Pca2₁ ZrO$_2$ with 6.25% Sr on cation sites and compensating vacancies on 3.12% of O sites, dopants filling adjacent cation planes perpendicular to the b axis in turn (stress-free, Zr30Sr2O62 cell, single domain, axis 1 the long one and 3 along the polarization as counted from fluorite) was studied in r²SCAN (remark: not checked against measurements), where its d$_{33}$ equals -1.1 pm/V, its d$_{31}$ equals -4.3 pm/V, its d$_{32}$ equals -3.1 pm/V, its d$_{15}$ equals -9.5 pm/V, its d$_{24}$ equals 6.2 pm/V and its effective piezoelectric coefficient d33,f of a clamped film along c equals -3.24 pm/V.
wurtzite AlN with Mg on 33.3% of the cation sites and Ta on 16.7% of the cation sites (stress-free, one quasi-random Al24Mg16Ta8N48 cell, single domain) was studied in GGA-PBEsol (remark: the same calculation in r2SCAN+rVV10 missed its lab check; uncertain, as one strain is very soft; functionals disagree widely), where its d$_{33}$ equals 77.2 pm/V.
Within r²SCAN+rVV10, V- and N-doped o-Hf$_{0.5}$Zr$_{0.5}$O$_2$ (Pca2₁), V on 6.25% of cation sites and N on 3.12% of anion sites (stress-free, one quasi-random Hf15Zr15V2O62N2 cell, single domain, axis 1 the long one and 3 along the polarization as counted from fluorite) (remark: not checked against measurements; functionals disagree widely) is found to have a d$_{33}$ of -2.1 pm/V and an effective piezoelectric coefficient d33,f of a clamped film along c of -4.51 pm/V.
wurtzite-structure GaN containing 4.17 at.% magnesium and 4.17 at.% silicon relative to total cations (stress-free, one quasi-random Ga44Mg2Si2N48 cell, single domain) was studied in GGA-PBEsol (remark: the same calculation in r2SCAN+rVV10 missed its lab check), where its d$_{33}$ equals 2.8 pm/V, its d$_{31}$ equals -1.5 pm/V, its d$_{15}$ equals -3.3 pm/V and its effective piezoelectric coefficient d33,f of a clamped film along c equals 2.09 pm/V.